Q: What does rev-vdW-DF2 give for EtNH2 adsorbed on bare W(110) (adsorbed as the whole molecule, 0.88 per square nanometre)?
A: The shortest bond from adsorbate N to surface W is 2.28 Å.